Computed values

PBEsol on HSE06 geometries gives C on O's site next to Zn on Ga's site in beta-Ga2O3 (C2/m) (charge 0, spin 1/2, on the Ga site with 4 O at a mean 1.84 Å and the O site with 3 Ga at a mean 1.87 Å, about C1 symmetry, nucleus: Ga with 4 O at 1.81 to 2.00 Å, 2.85 Å from the atom with the most spin) (remark: the isotropic part lacks core polarization) a gallium-69 contact hyperfine constant of 25.2 MHz and a Ga-69 dipolar hyperfine constant A$_{dip}$ (A∥ = A$_{iso}$ + 2A_dip) of 1.70 MHz.
hybrid DFT (HSE06) predicts that a Mg substitutional on Ga neighboring a Mg substitutional on Ga in wurtzite gallium nitride (P6$_3$mc) (charge -1, spin 1/2, about Cs symmetry, nucleus: Ga with 4 N at 1.93 to 1.96 Å, 4.96 Å from the atom with the most spin, mean of 2 alike) (remark: the isotropic part lacks core polarization) has a gallium-69 contact hyperfine constant of -7.21 MHz and a Ga-69 dipolar hyperfine constant A$_{dip}$ (A∥ = A$_{iso}$ + 2A_dip) of 1.44 MHz.